Computed values

Cleavage fracture along a (111) sheet of H_i defects in Ge (No. 227) (H areal density 3.58 nm⁻², i.e. 1 per 2 in-plane primitive cells, uncharged cell, interlayer spacing 2.46 Å at the cut) was studied in r2SCAN meta-GGA (remark: not checked against measurements; less certain, as the guest may lift the face's reconstruction), where its change in the relaxed work of separation per H atom (its segregation energy from the crystal to the new surface, negative if it embrittles) equals -2.26 eV, its relative change in the relaxed work of separation (from the pure crystal's) equals -55.7 % and its relaxed work of separation (both faces together) equals 1.033 J/m².
Within PBEsol on rescaled r²SCAN geometries, cleavage fracture along a (111) sheet of H_i defects in Cu (No. 225) (H areal density 9.04 nm⁻², i.e. 1 per 2 in-plane primitive cells, uncharged cell, interlayer spacing 2.06 Å at the cut) is found to have a change in the relaxed work of separation per H atom (its segregation energy from the crystal to the new surface, negative if it embrittles) of -0.66 eV and a relative change in the relaxed work of separation (from the pure crystal's) of -29.4 %.
Within PBEsol on rescaled r²SCAN geometries, cleavage fracture along a (111) sheet of H_i defects in Al (No. 225) (H areal density 4.84 nm⁻², i.e. 1 per 3 in-plane primitive cells, uncharged cell, interlayer spacing 2.30 Å at the cut) is found to have a change in the relaxed work of separation per H atom (its segregation energy from the crystal to the new surface, negative if it embrittles) of -0.50 eV and a relative change in the relaxed work of separation (from the pure crystal's) of -19.4 %.
Within r2SCAN meta-GGA, cleavage fracture along a (111) sheet of H_i defects in Si (No. 227) (2 H per primitive in-plane unit cell (planar density 15.61 × 10¹⁴ cm⁻²), electrically neutral cell, fracture plane between layers originally 2.36 Å apart) (remark: not checked against measurements; the guests by themselves already part the crystal) is found to have a change in the relaxed work of separation per H atom (its segregation energy from the crystal to the new surface, negative if it embrittles) of -1.25 eV, a relative change in the relaxed work of separation (from the pure crystal's) of -99.9 % and a relaxed work of separation (both faces together) of 0.004 J/m².
Within r2SCAN meta-GGA, cleavage fracture along a (111) sheet of H_i defects in C (No. 227) (1 H per primitive in-plane unit cell (planar density 18.24 × 10¹⁴ cm⁻²), electrically neutral cell, fracture plane between layers originally 1.54 Å apart) (remark: not checked against measurements; the guests by themselves already part the crystal) is found to have a change in the relaxed work of separation per H atom (its segregation energy from the crystal to the new surface, negative if it embrittles) of -3.33 eV, a relative change in the relaxed work of separation (from the pure crystal's) of -98.4 % and a relaxed work of separation (both faces together) of 0.160 J/m².
Cleavage fracture along a (0001) sheet of H_i defects in Co (No. 194) (1 H per primitive in-plane unit cell (planar density 19.12 × 10¹⁴ cm⁻²), electrically neutral cell, fracture plane between layers originally 1.98 Å apart) was studied in r²SCAN+rVV10 on rescaled PBEsol geometries, where its change in the relaxed work of separation per H atom (its segregation energy from the crystal to the new surface, negative if it embrittles) equals -0.55 eV and its relative change in the relaxed work of separation (from the pure crystal's) equals -32.8 %.
Within PBEsol on rescaled r²SCAN geometries, cleavage fracture along a (10-10) sheet of H_i defects in Si3N4 (No. 176) (β-Si3N4 structure, H areal density 9.06 nm⁻² (2 per primitive 2D cell), charge-neutral cell, cleaved at an interlayer spacing of 1.24 Å, both surfaces Si-terminated) (remark: not checked against measurements; may be of another magnetic state; may depend on the slab's thickness) is found to have a change in the relaxed work of separation per H atom (its segregation energy from the crystal to the new surface, negative if it embrittles) of -2.58 eV, a relative change in the relaxed work of separation (from the pure crystal's) of -80.9 % and a relaxed work of separation (both faces together) of 0.877 J/m².